Computed values

When calcium titanate-type magnesium aluminate (+1% uniaxial strain along [001]) is calculated with r²SCAN+D3(BJ)-ATM, the energy relative to the unstrained cell is 0.986 meV/atom and the uniaxial stress, positive in tension is 3.702 GPa. When trigonal Al2In4PSb5 (space group P3m1) (+3% biaxial strain in the (0001) plane) is calculated with PET-OMat-S (machine-learned potential), the energy relative to the unstrained cell is 15.61 meV/atom and the mean in-plane stress, positive in tension is 2.442 GPa. When trigonal CGeSi10 (space group P3m1) (-3% biaxial strain in the (0001) plane) is calculated with SOGGA, the energy relative to the unstrained cell is 22.05 meV/atom and the mean in-plane stress, positive in tension is -6.333 GPa. We ran MACE-MPA-0 (machine-learned potential) on Mg2Zn3Te5 (space group I-4m2) (-0.75% uniaxial strain along [110]) and found that its energy relative to the unstrained cell is 0.148 meV/atom and its uniaxial stress, positive in tension is -0.197 GPa. When zincblende magnesium selenide (-2.4% biaxial strain in the (111) plane) is calculated with PBEsol+D3(BJ), the energy relative to the unstrained cell is 7.878 meV/atom and the mean in-plane stress, positive in tension is -2.080 GPa. We ran PET-OMat-S (machine-learned potential) on molybdenum (Mo) (+1% uniaxial strain along [110]) and found that its energy relative to the unstrained cell is 1.271 meV/atom and its uniaxial stress, positive in tension is 2.607 GPa. When rhombohedral CdGaSbTe (space group R3m) (+2.25% biaxial strain in the (0001) plane, other dimensions held) is calculated with optB88-vdW, the energy relative to the unstrained cell is 9.073 meV/atom and the mean in-plane stress, positive in tension is 1.768 GPa. We ran PET-MAD-S 1.6 (machine-learned potential) on TaVWRu (space group P4mm) (-4.5% uniaxial strain along [110], other dimensions held) and found that its energy relative to the unstrained cell is 35.02 meV/atom and its uniaxial stress, positive in tension is -17.02 GPa. When tetragonal zinc titanium nitride (ZnTiN2) (space group I-42d) (+1.5% biaxial strain in the (001) plane) is calculated with PET-OMat-S (machine-learned potential), the energy relative to the unstrained cell is 2.659 meV/atom and the mean in-plane stress, positive in tension is 2.288 GPa. We ran r²SCAN+D3(BJ) on rhombohedral zirconium diselenide (ZrSe2) (space group R-3m) (+0.75% biaxial strain in the (0001) plane) and found that its energy relative to the unstrained cell is 1.171 meV/atom and its mean in-plane stress, positive in tension is 0.981 GPa. We ran SCAN on tetragonal Ag2HfLiNaS4 (space group P-42m) (-1% biaxial strain in the (001) plane) and found that its energy relative to the unstrained cell is 1.583 meV/atom and its mean in-plane stress, positive in tension is -0.955 GPa. When cubic AlCaF6 (space group Fm-3m) (+1.5% uniaxial strain along [111], other dimensions held) is calculated with PET-MAD-S 1.6 (machine-learned potential), the energy relative to the unstrained cell is 0.861 meV/atom and the uniaxial stress, positive in tension is 1.110 GPa. When moganite (SiO2) (space group C2/c) (-1.5% biaxial strain in the (100) plane) is calculated with r²SCAN, the energy relative to the unstrained cell is 1.129 meV/atom and the mean in-plane stress, positive in tension is -1.019 GPa. We ran LDA on tetragonal CdMgTe2 (space group P-4m2) (+3% biaxial strain in the (001) plane) and found that its energy relative to the unstrained cell is 6.876 meV/atom and its mean in-plane stress, positive in tension is 1.103 GPa. When trigonal CaF6LaNa (space group P3) (-3% biaxial strain in the (0001) plane, other dimensions held) is calculated with PBEsol, the energy relative to the unstrained cell is 13.36 meV/atom and the mean in-plane stress, positive in tension is -5.806 GPa. When trigonal Al2Ca2Se5 (space group P-3m1) (+1.5% biaxial strain in the (0001) plane) is calculated with r²SCAN+D3(BJ), the energy relative to the unstrained cell is 3.618 meV/atom and the mean in-plane stress, positive in tension is 1.472 GPa.